Within ωB97X-D3(BJ), the oxidative addition Ir(CH2CHCH2)(CO)2(g) + H2(g) → IrH2(CH2CHCH2)(CO)2(g) is found to have a distance between the formerly bonded H atoms in the product of 2.05 Å, a Mayer BO of the ruptured H-H bond at the product geometry of 0.05, a Ir-H distance (shorter new bond in the product) of 1.60 Å, a Ir-H Mayer bond order (shorter new bond in the product) of 0.82, a Ir-H distance (longer new bond in the product) of 1.62 Å and a Ir-H Mayer bond order (longer new bond in the product) of 0.80.
the saddle point for the gas-phase GeH4 + HI → GeH3I + H2 protonolysis reaction (singlet pathway) was studied in ωB97X-D3(BJ), where its r_H–H (bond being formed) equals 0.87 Å and its Mayer bond order (MBO) of the H–H bond being formed equals 0.53.
Within ωB97X-D3(BJ), the transition state of the gas-phase protolysis MoH2Cp2 + CH3OH → MoH(CH3O)Cp2 + H2 (singlet pathway) is found to have a r_H–H (bond being formed) of 1.00 Å and a Mayer bond order (MBO) of the H–H bond being formed of 0.55.
Within ωB97X-D3(BJ), the saddle point for the gas-phase SiHCl3 + HN(CH3)2 → SiCl3N(CH3)2 + H2 protonolysis reaction (singlet pathway) is found to have a r_H–H (bond being formed) of 1.04 Å and a Mayer bond order (MBO) of the H–H bond being formed of 0.46.